First-principles data

Calculations on ZrTiNi₂Ge₄ in P4mm (at 5 gigapascals) with rev-vdW-DF2 yield a DOS within ~0.2 eV of EF of 0.682 states/eV per atom.
Calculations on La2PdSi in Amm2 (on the lattice of La2CuSi) with r2SCAN+SOC yield a DOS within ~0.2 eV of EF of 0.778 states/eV per atom and an average Fermi velocity of 2.470 10⁵ m/s.
Calculations on ZnSnAs₂ in R3m with hybrid DFT (HSE06) yield a DOS within ~0.2 eV of EF of 0.014 states/eV per atom.
Calculations on K₂AgAuTe₂ in P6̄m2 with DFT (LDA) yield a DOS within ~0.2 eV of EF of 0.033 states/eV per atom.